Computed values

According to r²SCAN+D3(BJ), YHBr2 (P63/mmc) (-2.4% biaxial strain in the (0001) plane) has a minimum optical phonon frequency ω_min at the Γ point (imaginary modes negative) of 18.06 cm-1.